{"compound": "a 6-atom Mg cluster on Si(100)-(2×1), with one H on each dimer atom", "system": "lowest form found, unreacted with the surface", "method": "GGA-PBEsol", "remark": "the same calculation in r2SCAN+rVV10 missed its lab check; a larger cell may hold a lower, longer shape; rests on an intact structure that is metastable against reacting with the surface", "energy per atom relative to the bulk metal [eV]": 0.98, "binding energy per atom against free atoms (positive if bound) [eV]": 0.74}
{"compound": "pristine iridium (111) substrate", "system": "C atom (bonded to H and 2 C, and to Ir of the surface; C-C 1.45 to 1.50 Å, C-surface Ir 2.18 Å) of intact adsorbed Ir(acac)3, coverage 0.63 × 10¹⁴ cm⁻²", "method": "PBEsol ΔSCF on r²SCAN+rVV10 geometries", "remark": "its lab check passed, but had no case like this", "core-level C 1s binding energy (from the Fermi level, calibrated to one measured line) [eV]": 283.92}
{"compound": "columbium carbide", "space_group": "Fm-3m", "system": "Cl bound to the C vacancy, Cl coordination: 6 Nb + 12 C", "method": "r²SCAN", "vibrational energy ħω of Cl in the fixed host (lowest of three modes) [meV]": 38, "vibrational energy ħω of Cl in the fixed host (middle of three modes) [meV]": 38, "vibrational energy ħω of Cl in the fixed host (highest of three modes) [meV]": 38}
{"compound": "elementary step CCHCHC* → CHCHC* + C* over Ru(0001) in the presence of 9.8 preadsorbed O* per nm²", "system": "A = 1.02 nm²", "method": "rev-vdW-DF2", "remark": "this method missed its lab check on clean surfaces' barriers; the barrier may be too high, as the path starts above the reactants' lowest state", "activation barrier from the adsorbed reactant [eV]": 2.26, "reverse activation barrier from the separately adsorbed products [eV]": 0.87, "energy of the transition state less that on the clean surface, both relative to the gas [eV]": 2.47}